Calculated properties

formula & case & functional & remark & vertical level above valence band of amorphous ZrO2 (charge -1 to -2) [eV] & relaxation energy after the vertical transition (charge -1 to -2) [eV] & mass-weighted displacement ΔQ between the charge states (-1/-2) [amu^½ Å] \\
\hline
interstitial O near the interface of amorphous ZrO2 on amorphous Al2O3 & 4.3 Å into the amorphous ZrO2 from interface 1, bonded to 1 O + 2 Zr at charge +2, bonded to 3 Zr at charge -2 & hybrid DFT (HSE06) & one site in one model; a metastable level; its depth differs with its charge; this method missed its lab check; includes rebonding & 3.36 & 1.82 & 16.5 \\